DFT results

CdHg<sub>5</sub>S<sub>6</sub> (P31m) was studied in rev-vdW-DF2, where its CdS–HgS mixing energy (P63mc endmembers as reference) equals 1.922 meV atom⁻¹.
Cd<sub>2</sub>HgS<sub>3</sub> (Cmc2<sub>1</sub>) was studied in DFT-PBEsol, where its CdS–HgS mixing energy (P63mc endmembers as reference) equals 2.999 meV atom⁻¹.